DFT results

compound; space group; system; method; remark; E_surf [J/m2]
Ga9Ge2BiAs6; Imm2; (010) surface; r2SCAN; -; 0.57
CuAsTe; Pnma; (201) surface; r2SCAN+rVV10; perhaps lowered by a distortion; 0.52
(10-11) GaRh12Sb11Se12 surface; P3; -; r2SCAN+rVV10; -; 1.13
(112) CaMgS4Sn surface; P4122; -; r2SCAN+rVV10; -; 0.67
(011) Cd11Hg6PbS12Se6 surface; P1; -; r2SCAN+rVV10; -; 0.36
(0001) Al4Au3Pt3Zn2 surface; P-3m1; -; r2SCAN; -; 1.09
(102) ordered Mg0.5Cd0.5S surface; I-42d; -; r2SCAN+rVV10; -; 0.68
(01-12) AlCo7O12 surface; R-3; without spin polarization; r2SCAN; -; 2.50
TaW2Co2NiB3; Pnma; (111) surface, no spin; r2SCAN; -; 3.80
Ge2TeSe; P63mc; (10-10) surface; r2SCAN+rVV10; -; 0.40
(112) B4Nb3Re2Ti surface; Pmm2; -; r2SCAN; -; 2.79
(0001) S2TaTe2W surface; R-3m; -; optB86b-vdW; -; 0.22